Cu1 Hf4 Ir3 (No. 139) | r²SCAN | Hf 5d electron count per atom (filled states): 3.0 | hafnium 5d band centre (filled states only, Fermi level at zero): -3.29 eV | Ir 5d electron count per atom (filled states): 7.9 | iridium 5d band centre (filled states only, Fermi level at zero): -3.57 eV | Cu 3d electron count per atom (filled states): 9.7 | copper 3d band centre (filled states only, Fermi level at zero): -3.40 eV